Formula	Space group	Case	Theory	Remark	Formation energy [eV per atom]	measured
NbCo4Pt	F-43m	-	DFT (LDA)	doubtful: it includes the strain energy of another functional's geometry	-0.25	-
Cu2In3Bi	Fmm2	-	BEEF-vdW	-	0.05	-
CoRu3Ni3	Imm2	-	DFT-HSE06	doubtful: it includes the strain energy of another functional's geometry	0.15	-
In3Ga3Al4P6Sb4	Cm	-	DFT-PBEsol	-	-0.20	-
WRh7	Fm-3m	-	r2SCAN+rVV10	-	-0.10	-
Fe6PtPd	Fm-3m	-	MACE-MPA-0 (machine-learned potential)	-	-0.01	-
CrIr2	I4/mmm	-	SevenNet-0 (machine-learned potential)	-	-0.26	-
Ag7Au2	I4/mmm	-	BEEF-vdW	doubtful: it includes the strain energy of another functional's geometry	-0.01	-
HgGaC4N4S4	I-4	-	vdW-DF-C09	doubtful: it includes the strain energy of another functional's geometry	0.20	-
Y2STeH2	P-3m1	-	MS1	-	-1.44	-
BeHg2ZnTe4	P-4m2	-	r2SCAN+rVV10+SOC	-	-0.30	-
GeBiTe3	R-3	-	PBEsol+D3(BJ)	-	-0.13	-
BaIn4P2	C2/m	-	DFT-PBEsol	-	-0.27	-
Ta3NbC5	Cm	-	DFT-PBEsol	-	-0.14	-
CrB2	R-3m	-	PET-OMat-S (machine-learned potential)	-	-0.41	CrB2 (C32, hexagonal, P6/mmm): formation enthalpy -31 kcal/mol, or -0.448 eV/atom
CS2	Pnma	-	rVV10	-	0.13	-
Mg5ZnS2Te4	P3m1	-	DFT (LDA)	doubtful: it includes the strain energy of another functional's geometry	-0.93	-
In4As3Sb	R3m	-	DFT-r2SCAN	-	-0.34	-
BaPd	Pnma	-	DFT-PBEsol	-	-0.46	-
Ag2TiS3	Cmc2_1	-	MS-B86bl	doubtful: it includes the strain energy of another functional's geometry	-0.56	-
TaPt6Ge	P4/mmm	-	DFT-r2SCAN	-	-0.46	-
YInPb2O7	Imma	-	BLYP	doubtful: it includes the strain energy of another functional's geometry	-1.52	-
Ti3SbTe6	R-3	-	DFT-PBEsol	-	-0.52	-
Zr2TaMoGe2	Pmc2_1	-	OFR2	doubtful: it includes the strain energy of another functional's geometry	-0.69	-
BaMg2AgSi	I4mm	-	DFT-PBEsol	-	-0.31	-
Cu2Ge	Fm-3m	-	r2SCAN+rVV10	doubtful: it includes the strain energy of another functional's geometry	0.16	-
NbCo2Ir	Fm-3m	-	TM	-	-0.06	-
VW3S2Se6	P-6m2	-	rev-vdW-DF2	-	-0.69	-
V2SiGe	Pmmm	-	DFT-PBEsol	-	-0.26	-
Ga2AlB2P5	R3m	R3m order with 29% unlike pairs	PET-OMAD-S (machine-learned potential)	-	-0.21	-
Ta2Mo5	C2/m	-	DFT-PBEsol	-	-0.14	-
URuIn5	P4/mmm	-	optB86b-vdW	not the ground state; doubtful: it includes the strain energy of another functional's geometry	-0.03	-